DFT results

DFT-PBEsol predicts that Se_{B} in NiIr3B3 (R-3, #148) (Se doping level: 8.33%) has an average DOS within approximately ±0.4 eV of the Fermi level of 0.406 states/eV per atom.
DFT-PBEsol predicts that ZnHg2In3P3S3 (Cm) has an average volume per atom of 24.4 Å3/atom.
DFT-HSE06 gives Ge_{Si} in RuTiSi (Pnma, #62) (1 out of 8) an average DOS within approximately ±0.4 eV of the Fermi level of 0.194 states/eV per atom.
WC predicts that In_{Ti}⁰ in InTi4CuSe8 (I-4m2, #119) (28 atoms/cell) has an average DOS within approximately ±0.4 eV of the Fermi level of 0.487 states/eV per atom, a degree of spin polarisation around EF of 48.95 %, a total spin moment ms of the cell of 5.397 Bohr magnetons and a largest local magnetic moment (spin contribution) of 0.790 Bohr magnetons.
DFT-HSE06 gives a (110) film of PtSc (thickness ≈ 14 Å, Pd substituted for the outermost Pt) an average DOS within approximately ±0.2 eV of the Fermi level of 0.497 states/eV per atom.
SevenNet-0 (machine-learned potential) predicts that V_{Ca}⁰ in CoRuCaSi2 (I-4m2, #119) (pure-element reservoirs, 25-atom supercell) has an E_f of 3.30 eV.
DFT-HSE06 predicts that the (11-20) CuCs5Sb2 surface (R-3m, #166) (thickness t = 15.9 Å) has an E_surf of 0.23 J/m².
PBEsol+D3(BJ) predicts that the (11-20) ordered Cd0.2Zn0.8Se0.2Te0.8 surface (R3m, #160) (thickness t = 8.6 Å) (remark: doubtful: it includes the strain energy of another functional's geometry) has an E_surf of 0.50 J/m².
EAM (force field) predicts that CoFe7 (Fmmm, #69) has a bulk modulus B0 of 113 GPa.
DFT-r2SCAN predicts that a neutral La vacancy in LaHfGe3 (P63/mmc) (30-atom cell) has an average DOS within approximately ±0.4 eV of the Fermi level of 0.350 states/eV per atom.
rMS-RPBEl gives Ag_{Hf}⁰ in AgPt6Hf (P4/mmm, #123) (pure-element reservoirs, 32-atom supercell) (remark: doubtful: it includes the strain energy of another functional's geometry) an E_f of 5.18 eV.
DFT-PBEsol predicts that Cu3Ru3Co (Imm2, #44) has a ΔHf of 0.26 eV atom⁻¹.
DFT-r2SCAN predicts that the (100) surface of LaIrSbO (P4/nmm) (8.4 Å film) has a vacuum work function of 3.55 eV.
LDA+U+SOC predicts that GdCuOSe (P4/nmm) has a net spin moment of 1.74 μ_B/atom.
Experimentally, undoped In2Ge2O7 (C2/m) has a band gap of 4.43 eV. DFT-r2SCAN predicts that As_{O} (4-fold site) in In2Ge2O7 (Fd-3m, #227) (1 out of 28) has a calculated largest spacing between adjacent energy levels near the Fermi level of 0.727 eV and a calculated energy gap between occupied and unoccupied states of 0.610 eV.
MS-B86bl predicts that Ta_{Mg} in karrooite (Ti2MgO5) (1 out of 6) (remark: doubtful: it includes the strain energy of another functional's geometry) has a substitutional energy of 2.21 eV.